Computed values

## intermetallic RuNi (Pm-3m, #221)
PET-OMat-S (machine-learned potential) results
enthalpy of formation: 0.27 eV atom⁻¹

## nickel platinum telluride NiPtTe₂ (P-3m1, #164), fixed PdPtTe₂ cell
GGA-PBE results
nearest-neighbor distance averaged over all atoms: 2.815 Å
mean distance d_avg of the 8 nearest atoms from the Ni site: 2.815 Å

## intermetallic WMo₂ (P-3m1, #164), +1.5% uniaxial deformation along [0001]
PET-OMat-S (machine-learned potential) results
lowest q = 0 optical phonon frequency ν_opt (minus sign if imaginary): 177.3 cm-1

## Na₂LiSbO₄ (P-6m2, #187)
GGA-PBE results
lattice parameter along the a axis: 3.639 Å
unit-cell edge length c: 9.394 Å
mass per unit volume: 3.678 g/cm³
nearest-neighbor distance averaged over all atoms: 2.086 Å

## Nb3ZrO8 (Cmmm)
GGA-PBEsol results
theoretical electronic band gap: 0.00 eV

## TiSi₂O₆ (C2, #5), -3% biaxial strain parallel to (001), zero out-of-plane strain
HSE results
theoretical lowest direct band-gap energy E_dir: 6.161 eV

## Zn₂HgSeTe₂ (P3m1, #156)
PBE+D3(BJ) results
remark: doubtful: it includes the strain energy of another functional's geometry
enthalpy of formation: -0.29 eV atom⁻¹

## cesium thallium titanium bromide CsTlTiBr₆ (P3m1, #156)
PET-MAD-S 1.6 (machine-learned potential) results
C44: 1.60 GPa
ν_VRH: 0.314

## HfZrCu (I4mm)
MACE-MPA-0 (machine-learned potential) results
V/N: 19.2 Å3/atom

## intermetallic CoAuIn₂ (Cmmm, #65), +3% biaxial strain parallel to (100), zero out-of-plane strain
GGA-PBE results
nearest-neighbor distance averaged over all atoms: 2.791 Å
shortest Au–neighbor distance in the first coordination shell: 2.769 Å
largest Au–ligand distance in the first coordination shell: 2.938 Å

## Ag₂CO₃ (P2₁/m, #11), ε_biax = +3% in the (100) plane
vdW-DF-C09 results
total energy per atom referenced to zero strain: 8.582 meV/atom
average of the two in-plane principal stresses (tension taken as positive): 3.813 GPa

## scandium lead sulfide Sc₂PbS₄ (Pnma, #62)
PET-OMAD-S (machine-learned potential) results
enthalpy of formation: -1.58 eV atom⁻¹

## Hg₂SeTe (R3m, #160)
GGA-PBEsol results
remark: doubtful
Debye temperature derived from elastic moduli: 131.8 K

## tetragonal SrZrO3 (I4/mcm)
WC results
remark: doubtful: it includes the strain energy of another functional's geometry
enthalpy of formation: -3.37 eV atom⁻¹
measured: SrZrO3 (Pnma): formation enthalpy = -1767.3 kJ/mol (298 K)

## Cr6RuIrN2 (P4/mmm)
SevenNet-l3i5 (machine-learned potential) results
enthalpy of formation: -0.33 eV atom⁻¹

## TlInSeTe (Ima2, #46)
PET-OMAD-S (machine-learned potential) results
remark: without LO-TO splitting
ω_max(Γ): 211 cm-1

## molybdenum tungsten titanium oxide MoWTi₂O₈ (Cm, #8)
r²SCAN results
mean distance d_avg of the 6 nearest atoms from the Mo site: 2.029 Å

## scandium indium nitride ScInN₂ (P4/mmm, #123), +2% uniaxial deformation along [001]
GGA-PBEsol results
lowest q = 0 optical phonon frequency ν_opt (minus sign if imaginary): 150.5 cm-1

## Nb₃ReS₄Se₄ (P3m1, #156), ε_biax = +1% in the (0001) plane
r2SCAN+D3(BJ) results
lattice parameter along the a axis: 3.408 Å
unit-cell edge length c: 24.63 Å
mass per unit volume: 6.094 g/cm³
nearest-neighbor distance averaged over all atoms: 2.497 Å
shortest Se–neighbor distance in the first coordination shell: 2.525 Å
largest Se–ligand distance in the first coordination shell: 2.607 Å

## zinc-blende BP (F-43m, #216), ε_biax = -1.5% in the (111) plane
r²SCAN results
total energy per atom referenced to zero strain: 8.380 meV/atom
average of the two in-plane principal stresses (tension taken as positive): -7.415 GPa

## VSnTe4 (P2/m)
HSE results
magnetic moment per atom: 0.00 μB/atom

## Sr3ZrTiO7 (I4mm)
rigid-ion Morse (force field) results
V/N: 14.3 Å3/atom

## SnGe₅N₈ (Pm, #6), ε_biax = -2.4% in the (001) plane
r²SCAN results
V/N: 12.6 Å3/atom

## δ-AuSn (P63/mmc)
GGA-PBEsol results
near-Fermi-level density of states (DOS, window half-width ≈ 0.2 eV): 0.326 states/eV per atom
mean Fermi speed: 11.50 10⁵ m/s
Tm: 640.8 K
measured: melting point = 418 °C (thermal analysis)

## barium lead titanium oxide BaPbTi₂O₆ (P4/mmm, #123)
SCAN results
remark: doubtful: it includes the strain energy of another functional's geometry
enthalpy of formation: -3.01 eV atom⁻¹

## face-centered cubic Pd
GGA-PBEsol results
bulk modulus: 203 GPa
measured: bulk modulus = 180.8 GPa (fcc)

## zirconium tantalum silicide ZrTaSi₂ (R-3m, #166)
GGA-PBE results
bulk modulus: 135 GPa

## intermetallic Fe₂Co₃Pt (Cmmm, #65)
SCAN results
remark: doubtful: it includes the strain energy of another functional's geometry
enthalpy of formation: -0.22 eV atom⁻¹

## WTi₃CN₃ (P3m1, #156), +1.5% uniaxial deformation along [11-20]
r²SCAN results
near-Fermi-level density of states (DOS, window half-width ≈ 0.2 eV): 0.650 states/eV per atom

## Ce2Pt2CdPb (Cm), +4.5% biaxial strain in the (001) plane
MACE-MPA-0 (machine-learned potential) results
total energy per atom referenced to zero strain: 31.02 meV/atom
average of the two in-plane principal stresses (tension taken as positive): 3.979 GPa

## Sc3AlO6 (Cm), on the lattice of Ga3AlO6
GGA-PBEsol results
reciprocal of the direction-averaged inverse hole effective mass: 1.737 mₑ

## intermetallic Ru₇Co (P4/mmm, #123)
GGA-PBE results
near-Fermi-level density of states (DOS, window half-width ≈ 0.2 eV): 1.081 states/eV per atom